Calculated properties

amorphous Al2O3 with 7.2 OH per nm², reaction MoF6 → MoF5* + F* at a full inhibitor layer of (dimethylamino)trimethylsilane (bound by SiMe3(NMe2) + H* → SiC3H9* + C2H7N; 2.7 per nm²), 1.11 nm² cell, gas at 10 Pa by transition-state theory on optB88-vdW//r2SCAN+rVV10 (remark: not checked against measurements; one patch of a glass that a learned potential made; the slab has a lower form; with estimated vibrations) → log10(r_net / s⁻¹) per site at 250 °C, competing reactions neglected -19.0, log10(r_net / s⁻¹) per site at 400 °C, competing reactions neglected -15.0